First-principles data

r2SCAN+rVV10 run on α-cristobalite SiO2(101) with 4.9 single silanols per nm², Cl atom (in CH3Cl2HfO; bonded to Hf; Cl-Hf 2.39 Å) of the adsorbed product of the step O-HfCl3* + MeOH → O-HfCl2(OMe)* + HCl (earlier: HfCl4 binds at O-H and loses Cl as HCl), coverage 0.61 per nm² (remark: the product may have lower forms) finished: z − z(top heavy atom of the adsorbate-free surface) = 2.2 Å
r2SCAN+rVV10 run on am-Al2O3 with a surface OH concentration of 7.2 per nm², Br atom (bonded to Si; Br-Si 2.40 Å; one of 2 alike) of intact adsorbed SiBr4, coverage 0.90 per nm² (remark: one small patch, and a learned potential made the glass; the surface is metastable, as it has a lower form; at best metastable, as a reacted form is lower) finished: z − z(top heavy atom of the adsorbate-free surface) = 1.4 Å
r2SCAN+rVV10 run on hydroxylated monoclinic HfO2(-111), with 2.3 terminal OH and 2.3 bridging OH per nm², Cl atom (bonded to Mo, and to Hf of the surface; Cl-Mo 2.46 Å, Cl-surface Hf 2.72 Å) of intact adsorbed MoOCl4, coverage 0.76 per nm² (remark: partly dissociated, with a bond stretched by over 18%; a bond of the surface opens) finished: z − z(top heavy atom of the adsorbate-free surface) = 0.8 Å